Simulation summary

compound; space group; case; functional; remark; result
tetragonal YPdAuAg intermetallic; I-4m2; -; SevenNet-0 (machine-learned potential); doubtful: it relaxed to a cell whose proportions differ from the given one's by over 8%; "elastic constant C44 24.66 GPa; Poisson's ratio (Hill average) 0.422; longitudinal speed of sound in a polycrystal 3.182 km/s; transverse speed of sound in a polycrystal 1.170 km/s; elastic Debye temperature 146.6 K"
cubic strontium metasilicate; Pm-3m; Y_Sr, substituted fraction x = 1/8; r2SCAN+D3(BJ)-ATM; -; "calculated widest gap near the Fermi level 3.719 eV; calculated gap between filled and empty levels 0.000 eV"
Hf3PtS4Se4; Cm; -; HSE06+D3(BJ); -; "calculated widest gap near the Fermi level 1.275 eV; calculated gap between filled and empty levels 1.275 eV"
rhombohedral C2 K2 Mg1 O6; R-3m; Al_C, substituted fraction x = 1/8; r2SCAN+D3(BJ); -; substitution energy 0.46 eV
Ca2LuSbO6; R-3; -; DFT-PBEsol; -; energy of formation -2.74 eV/atom
monoclinic ordered Tl8Al0.5Ga0.5; C2/m; -; DFT-r2SCAN; -; calculated band gap 0.00 eV
tetragonal W3Cr2 intermetallic; P4/mmm; -; PET-OMat-S (machine-learned potential); -; volume 14.4 Å³/atom
KNa4I5; I4/mmm; -; PET-MAD-S 1.6+D3(BJ) (machine-learned potential); -; "shear modulus (Hill average) 10.76 GPa; Young's modulus (Hill average) 26.94 GPa; elastic constant C11 31.70 GPa; elastic constant C12 15.59 GPa; elastic constant C13 6.64 GPa; elastic constant C33 41.43 GPa"
tetragonal TiNi2Al5 intermetallic; I4/mmm; -; PET-OMat-S (machine-learned potential); -; energy of formation -0.54 eV/atom
full-Heusler MnCo2Sn; -; Ge_Co, substituted fraction x = 1/16; DFT-r2SCAN; -; substitution energy 1.38 eV
monoclinic LaY2Cu2Al7 intermetallic; C2/m; -; DFT-PBEsol; -; density of states within about 0.4 eV of the Fermi level 0.410 states/eV per atom
orthorhombic Al3 Cu2 Hf2 Ni1 Sc1; Amm2; neutral v_Sc, 36-atom cell, μi = μi(pure element); DFT-HSE06; doubtful: it includes the strain energy of another functional's geometry; defect formation energy 3.90 eV
monoclinic ZrCu9Zn2 intermetallic; C2/m; neutral Zn_Cu (site 3 of 3), 36-atom supercell; DFT-r2SCAN; -; "mean outward shift of the defect site's first shell of neighbours 0.005 Å; largest shift of a host atom 0.199 Å"
hexagonal WNi2 intermetallic; P6/mmm; (10-10) slab, 10.5 Å thick; BEEF-vdW; -; surface energy 2.64 J/m2
monoclinic F6 Sr1 Te1; C2/m; -; DFT-PBEsol; -; bulk modulus 15 GPa
monoclinic C2 Cs1 O2; C2/m; neutral H_i, 40-atom supercell; DFT-r2SCAN; -; "net spin moment of the cell 1 μB; largest spin moment on one atom 0.214 μB"
Ba3Ag4Sn2; C2/m; (110) surface, 8.9 Å film; DFT-r2SCAN; -; calculated band gap 0.00 eV
tetragonal Cu5GaAl2 intermetallic; I4/mmm; (100) slab, 10.5 Å thick; DFT-r2SCAN; -; density of states within about 0.2 eV of the Fermi level 0.280 states/eV per atom
tetragonal triuranium silicide; -; (101) slab, 4.8 Å thick; DFT-r2SCAN; -; density of states within about 0.2 eV of the Fermi level 2.243 states/eV per atom
trigonal ordered WSSe0.5Te0.5; P3m1; I_Te (site 2 of 2), substituted fraction x = 1/6; DFT-PBEsol; doubtful; "net spin moment of the cell 0.000 μB; largest spin moment on one atom 0.000 μB"
tetragonal Ti4RuPd intermetallic; P4/mmm; (101) slab, 8.7 Å thick; DFT-PBEsol; -; work function 3.43 eV
tetragonal scandium silver telluride (ScAgTe2); P-42_1m; -; DFT-HSE06; -; "lattice constant a 6.920 Å; lattice constant c 4.475 Å; density 6.324 g/cm³; mean distance to the nearest neighbour 2.844 Å; shortest distance between two atoms 2.816 Å"
monoclinic Cd1 K1 Na1 Pb1 S4; C2; -; DFT-PBEsol; doubtful: it relaxed to a cell whose proportions differ from the given one's by over 8%; "onset of strong absorption (10 per μm) 1.896 eV; reflectance at 589 nm 29.10 %; refractive index at 589 nm 2.902; extinction coefficient at 589 nm 1.071; refractive index at 193 nm 1.893; extinction coefficient at 193 nm 1.603"
monoclinic ordered Cd0.2Zn0.8Te; Cm; (010) slab, 6.5 Å thick; DFT-HSE06; -; surface energy 0.28 J/m2